Simulation summary

Within r²SCAN, ordered ZnSe₀.₅S₀.₅ (P3m1, #156) is found to have a density of states effective mass for electrons of 0.17 mₑ, a Nc at 300 K of 1.8e+18 per cm³, an energy of the next conduction band above the lowest one of 0.99 eV, a mh* of 0.90 mₑ, a valence band DOS mass of 1.6 mₑ and a NV (300 K) of 4.9e+19 per cm³.

Within r2SCAN+SOC, Na2Ag2CdBr6 (C2/m) is found to have a spin splitting ΔEVB of 0.00 meV, a valence-band spin-splitting coefficient α of 0.00 eV Å, a conduction-band spin splitting of 0.00 meV and a linear spin-splitting coefficient of the conduction band of 0.00 eV Å.

TaP (P6̄m2, #187) was studied in r²SCAN, where its ΔHf equals -1.0 eV/atom.

Tl₄Pa₃NbO₁₂ (Im3̄m, #229) was studied in r2SCAN shifted to the HSE06 gap, where its lowest photon energy with direct absorption coefficient α_dir ≥ 10 μm⁻¹ equals 4.18 eV, its coefficient of direct absorption for 589 nm light equals 0.00 per μm and its limiting efficiency of a 0.5-micrometre-thick solar cell based on the direct absorption spectrum equals 0.2 %.